Simulation summary

At the r2SCAN+rVV10 level, BaTeSe3 (P21/c) (remark: metallic, and in good metals electrons carry most of the heat) shows a Pugh ratio (K/G) of 2.06, a speed of sound (longitudinal) of 3.02 km s⁻¹, a v_t of 1.64 km s⁻¹, an average speed of sound of 1.83 km s⁻¹, a Debye characteristic temperature of 175 K and a lower limit of lattice thermal conductivity of 0.36 W/m·K.

At the r2SCAN+U level, B3CrO9Sr3 (R-3) shows a ∂E_g/∂p of 21.9 meV/GPa, a theoretical volume deformation potential of the band gap a_V of -2.19 eV, a theoretical dE_g^dir/d ln V of -2.46 eV, a d ln μ/d ln V of the magnetic moment μ of 0.07 and a bulk modulus of elasticity of 99.6 GPa.

At the r2SCAN+U level, PbCr3(BO3)4 (R32) shows a N(E_F) of 0.043 per eV per atom.

According to DFT-r2SCAN, Ge2InY5 (I4/mcm) has a number of electrons in occupied 4d states per Y atom of 1.9, an occupied Y 4d band centre relative to E_F of -1.85 eV, a number of electrons in occupied 5s states per In atom of 1.2, an occupied In 5s band centre relative to E_F of -5.75 eV, a number of electrons in occupied 5p states per In atom of 2.8 and an occupied In 5p band centre relative to E_F of -1.50 eV.

At the DFT-r2SCAN level, Fe2Ge4Sc3 (P-1) shows a volume of 17.2 Å3/atom.

At the r2SCAN+rVV10 level, C12H6O4S2 (P21/c) shows a formation energy of -0.08 eV atom⁻¹.

At the r2SCAN+rVV10 level, Cd2TcBr8 (C2/m) shows a shortest Tc–Br distance of 2.52 Å and a shortest Cd–Br distance of 2.66 Å.

At the DFT-HSE06 level, C12H8ClFN4O7 (P-1) shows a theoretical smallest direct gap of 2.99 eV and a theoretical E_g (with SOC) of 2.85 eV.